a free-standing (001) film of 4 cation layers cut from polar orthorhombic (Pca21) HfO2 (polar axis c, with 2 H2O taken up on each face and 1 × (H⁺ taken off on the positive face and H⁺ added on the negative face) per 26 Å² cell) was studied in one-shot HSE06 on r2SCAN+rVV10 orbitals and geometries (remark: not checked against measurements; sensitive to the arrangement of H; the k-mesh can miss a band edge), where its electron affinity (from the bulk band edge, polarization's positive face) equals 0.57 eV and its electron affinity (from the bulk band edge, polarization's negative face) equals 0.01 eV.
molybdenum (Mo) in Im3̄m (tensile loading in the [111] direction, uniaxial stress state) was studied in r²SCAN (remark: past the first instability in r2SCAN), where its transverse strain (perpendicular to the load and to [1-10], at 22.5% tensile strain) equals -5.9 %, its transverse strain (perpendicular to the load and to [1-10], at 25% tensile strain) equals -6.6 % and its transverse strain (perpendicular to the load and to [1-10], at 27.5% tensile strain) equals -7.2 %.
Within PBEsol + a wind-force scattering model, the jump of one host Si atom into a neighboring Si vacancy in RuSi in Pm-3m (2.91 Å jump with fractional vector 1, 0, 0) (remark: the same calculation in r2SCAN missed its lab check; the calculated sign isn't robust; its sign is often wrong in transition metals) is found to have an electron-wind coefficient K, the wind's effective charge times the resistivity (negative if pushed along the electron flow) (current along the jump) of -2 μΩ cm.
hydrogen interstitial in melt-quenched amorphous InGaZnO₄ (270 K/ps) (N = 168 atoms, sample 6, EF − E_CBM = 0, with respect to ½H₂) was studied in HSE06 (relaxed in HSE06) (remark: a learned potential made the glass; not checked against measurements), where its formation energy at the most stable site (charge +1) equals -1.17 eV and its formation energy at the most stable site (charge -1, counting only the hydride at -1) equals 0.69 eV.
A substitutional W impurity at the Si site (W_Si) in 4H-silicon carbide in P6₃mc (4H polytype, charge +1, spin 1/2, on the quasi-cubic site of Si, about Cs symmetry, nucleus: Si with 4 C at 1.87 to 1.90 Å, 3.09 Å from the atom with the most spin) was studied in r2SCAN on HSE06 geometries, where its net spin on the atom (in its Voronoi cell) equals 0.023 electrons.
the reaction Al(C₂H₅)Br* → AlBr* + C₂H₅* on Al-terminated γ-TiAl(110) was studied in rev-vdW-DF2 (remark: this method puts whole depositions too far uphill), where its reaction energy (each species adsorbed separately) equals 0.36 eV.
the gas-phase reaction ZnMe2 + H2S → ZnMe(SH) + CH4 was studied in ωB97M(2)//PBE0-D3(BJ) (remark: not checked against measurements), where its reaction enthalpy at 298 K equals -109.7 kJ/mol.
Within HSE06 ΔSCF on r2SCAN+rVV10 geometries, an O atom (bonded to C) of intact adsorbed CoCp(CO)2 on F/a-Al₂O₃ at 7.2 F atoms nm⁻² (coverage = 0.90/nm2) (remark: not checked against measurements; one small patch, and a learned potential made the glass; the surface is metastable, as it has a lower form; a bond of the surface opens) is found to have a core-level O 1s binding-energy shift (relative to O bonded to C in gaseous CoCp(CO)2) of 0.67 eV.